First-principles data

| Compound | Space group | Case | Theory | Remark | Result | experiment |
|---|---|---|---|---|---|---|
| Al$_2$InPAs$_2$ | Imm2, #44 | +2.4% biaxial strain in the (010) plane | DFT-PBE | without LO-TO splitting | highest zone-center phonon 403 cm⁻¹ | - |
| beta-Cu$_2$P$_2$O$_7$ | C2/m, #12 | - | DFT-PBEsol | - | magnetic moment 0.17 μB per atom | - |
| W$_2$S$_3$Se | Cm, #8 | - | GFN1-xTB (tight binding) | doubtful | electron effective mass 0.72 electron masses | - |
| WTa$_2$CN$_2$ | Pm, #6 | +1.2% uniaxial strain along [001] | DFT-PBEsol | - | density of states within about 0.2 eV of the Fermi level 0.148 states/eV per atom | - |
| gallium aluminum oxide GaAl$_3$O$_6$ | Cm, #8 | - | DFT (LDA) | - | electron effective mass 0.36 electron masses | - |
| PbGeMo2Te6 | R3 | +3% biaxial strain in the (0001) plane, other dimensions held | DFT (LDA) | - | density of states within about 0.2 eV of the Fermi level 0.550 states/eV per atom; spin polarisation near the Fermi level 56.90 %; largest spin moment on one atom 1.683 μB | - |
| strontium titanium oxide SrTiO$_3$ | Pm-3m, #221 | on the lattice of SrZrO3 | DFT (LDA) | - | calculated band gap 1.49 eV | unstrained SrTiO3 (cubic perovskite, Pm-3m): band gap = 3.1 eV |
| matlockite (PbFCl) | - | -2% biaxial strain in the (100) plane | DFT-PBEsol | without LO-TO splitting | highest zone-center phonon 294 cm⁻¹ | - |